DFT results

1. Si(001)-(2×1):H surface, apart from the reacting sites, reaction SiHCl3(g) → SiCl3* + H* (dissociative adsorption) at neighbouring atoms of two dimers in one row (bare Si and bare Si), 2.36 nm² cell: HSE06-D3(BJ)//r²SCAN+rVV10 (remark: r2SCAN+rVV10 missed its lab check on barriers) activation energy from the adsorbed state 0.10 eV, ΔETS with reactants at infinite separation as reference -0.44 eV, activation energy of the reverse reaction 2.43 eV, overall energy barrier (largest rise from any state to a later one) 0.10 eV
2. amorphous Si36N22C28H54 (SiCN:H, [H] = 39 at.%), reaction Si-N + HBr → Si-Br + H-N of one molecule with one Si-N bond, at one 1.76 Å bond picked as typical, with the attacked Si bonded to 1 H, 1 N and 2 C, and the leaving N to 3 Si at angles of 106° and 117° to the bond: r²SCAN+rVV10 (remark: barely checked against measurements; the glass is a bond-switching model; probably about 0.2 eV too low, to judge by coupled cluster on molecules; the highest of 2 saddles; next to no barrier is left with zero-point energy) energy barrier relative to the most stable pre-reaction complex at the bond 0.01 eV
3. amorphous Si2N2O with 1.7 × 10¹⁴ NH2/cm², 3.4 × 10¹⁴ OH/cm² and 3.4 × 10¹⁴ NH/cm², etch step (*NH)2(*O)Si(OH) + HF(g) → (*NH)(*O)SiF(OH) + *NH2 (HF breaking the Si-N back bond), at the Si that starts bonded to O at 1.62, O at 1.66, N at 1.70 and N at 1.73 Å, whose 1.73 Å bond breaks, 1.18 nm² cell: HSE06-D3(BJ)//r²SCAN+rVV10 (remark: r2SCAN+rVV10 missed its lab check on barriers; a higher saddle may lie on the way; its edge-sharing tetrahedra may be unusually reactive; one patch of a glass that a learned potential made; one site of one small amorphous model; the surface is metastable, as it has a lower form) activation energy from the adsorbed state 1.08 eV, saddle-point energy relative to the separated-reactant asymptote 0.26 eV, reverse barrier height 1.15 eV
4. amorphous Ta2O5 surface with an OH density of 4.7 nm⁻², reaction MoCl5 → MoCl4* + Cl* at a full inhibitor layer of aniline (bound by aniline + OH* → C6H6N* + H2O; 3.9 per nm²), less one molecule per cell,, 1.27 nm² cell: HSE06-D3(BJ)//r²SCAN+rVV10 (remark: not checked against measurements; an unconfirmed saddle; one patch of a glass that a learned potential made; the adsorbed precursor is ionized, so this holds only at about one per cell; the slab has a lower form) activation barrier from the adsorbed state 0.60 eV
5. α-cristobalite SiO2(101) with 4.9 Si-H per nm², etch step (*O)3SiH + HF(g) → (*O)2SiHF + *OH (HF breaking the Si-O back bond), 1.63 nm² cell: r²SCAN+rVV10 (remark: this method missed its lab check on barriers) activation energy from the adsorbed state 1.15 eV, saddle-point energy relative to the separated-reactant asymptote 0.81 eV, reverse barrier height 0.79 eV
6. clean (10-10)-oriented slab of wurtzite ZnO, ligand transfer O* + Hacnac → O-H* + acnac* (acnac = 4-iminopent-2-en-2-olate), which hands acnac to a top Zn atom (originally bonded to 3 O), 1.34 nm² cell: RPBE//r²SCAN+rVV10 (remark: not checked against measurements) activation energy from the adsorbed state 0.35 eV, saddle-point energy relative to the separated reactants -0.09 eV, activation energy of the reverse reaction 0.07 eV
7. amorphous InGaZnO4 with 6.9 OH per nm², reaction O-H* + AlMe3 → O-AlMe2* + CH4 (first ligand exchange), 1.16 nm² cell: rev-vdW-DF2//r²SCAN+rVV10 (remark: r2SCAN+rVV10 missed its lab check on barriers; one patch of a glass that a learned potential made) activation energy from the adsorbed state 0.39 eV, ΔETS with reactants at infinite separation as reference -1.19 eV, ΔE‡_rev (adsorbed products) 1.88 eV
8. clean (11-20) face of GaN, reaction Ge (adatom) + Ga (top layer) → Ge (top layer) + Ga (adatom) (an adatom's exchange into the top layer), 1.14 nm² cell: rev-vdW-DF2//r²SCAN+rVV10 (remark: not checked against measurements) activation energy 1.05 eV, activation energy of the reverse reaction 1.58 eV, overall energy barrier (largest rise from any state to a later one) 1.11 eV
9. amorphous Si3N4 with 4.3 NH2 and 4.3 NH per nm², reaction N-H* + PH3 → N-PH2* + H2, 1.16 nm² cell: optB88-vdW//r²SCAN+rVV10 (remark: r2SCAN+rVV10 missed its lab check on barriers; its edge-sharing tetrahedra may be unusually reactive; one patch of a glass that a learned potential made; the slab has a lower form) activation barrier from the adsorbed state 2.33 eV, ΔE‡ relative to the separated reactants 1.93 eV
10. clean (110) surface of tungsten, etch step SF6(g) → 3 F (each on 1 W) + SF3 (near the surface, with no covalent bond to it), where the SF3 is held as a cation (SF6 breaking its S-F bond), 1.13 nm² cell: r²SCAN+rVV10 (remark: not checked against measurements) activation energy from the adsorbed state 0.15 eV, saddle-point energy relative to the separated reactants -0.12 eV, activation energy of the reverse reaction 4.16 eV, overall barrier (largest rise from any state to a later one) 0.15 eV
11. bare Ru(0001), reaction [C2H2O2]H* + RuO4 → [C2H2O2]ORuO2(OH)* at a full inhibitor layer of acetic acid (bound by AcOH → C2H3O2* + ½ H2; 7.6 per nm²), 1.57 nm² cell: r²SCAN+rVV10 (remark: not checked against measurements; from a constrained structure, not a true saddle; the adsorbed precursor is ionized, so this holds only at about one per cell) activation barrier from the adsorbed state 1.33 eV
12. bare InP(110), etch step *InF + F2(g) → *InF-F + F (on 1 P) (F2 splitting its F-F bond; once the site has reacted with 1 F2), 1.47 nm² cell: rev-vdW-DF2//r²SCAN+rVV10 (remark: not checked against measurements; a barrierless path may exist; a higher saddle may lie on the way; a lower path may exist; the saddle covers only a later part of the step) barrier height measured from the initial state of the reaction path 0.13 eV, saddle-point energy relative to the separated reactants -5.63 eV
13. TiN(111), with a full layer of O in the places of the next N, and H on one O in three, reaction OH* + BuPO3H2 → O2P(OH)Bu* + H2O (BuPO3H2 = butylphosphonic acid), 0.93 nm² cell: rev-vdW-DF2//r²SCAN+rVV10 (remark: r2SCAN+rVV10 missed its lab check on barriers; from a constrained structure, not a true saddle) activation barrier from the adsorbed state 2.46 eV, ΔE‡ relative to the separated reactants 0.96 eV
14. Si0.5Ge0.5(100)(2×1) with one Cl per dimer atom, etch step (*Si)GeCl3 + HCl(g) → *SiH + GeCl4(g) (HCl breaking the last Ge-Si back bond; once the site has reacted with 2 Cl2), at a site where one Ge atom starts bonded to Cl at 2.17, Cl at 2.17, Cl at 2.17, Si at 2.52 Å, 1.22 nm² cell: rev-vdW-DF2//r²SCAN+rVV10 (remark: r2SCAN+rVV10 missed its lab check on barriers; a barrierless path may exist; a higher saddle may lie on the way; includes the strain of a crowded layer; one random arrangement of the alloy; the saddle covers only a later part of the step) activation energy from the adsorbed state 0.53 eV, saddle-point energy relative to the separated reactants 0.33 eV, effective barrier including desorption, defined as the largest rise from any state to a later state 0.53 eV
15. amorphous HfO2 surface with an OH density of 6.7 nm⁻², reaction O-[C5H13O2Si]* + Hf(OtBu)4 → O-Hf(OtBu)3* + [C5H13O2Si]OtBu* (Hf(OtBu)4 = tetrakis(tert-butoxo)hafnium) at a full inhibitor layer of trimethoxy(propyl)silane (bound by Si(nPr)(OMe)3 + H* → SiC5H13O2* + CH4O; 2.5 per nm²), less one molecule per cell,, 1.19 nm² cell: optB88-vdW//r²SCAN+rVV10 (remark: not checked against measurements; an unconfirmed saddle; crowded by its periodic images; one patch of a glass that a learned potential made) activation barrier from the adsorbed state 2.04 eV
16. pristine (101) facet of anatase TiO2, etch step COF2(g) → COF (on 1 O and 1 Ti) + F (on 1 Ti) (COF2 breaking its C-F bond), 1.16 nm² cell: RPBE//r²SCAN+rVV10 (remark: not checked against measurements; the path starts from an adduct; the saddle covers only a later part of the step) activation energy from the adsorbed state 0.57 eV, saddle-point energy relative to the separated-reactant asymptote 0.61 eV, overall energy barrier (largest rise from any state to a later one) 0.61 eV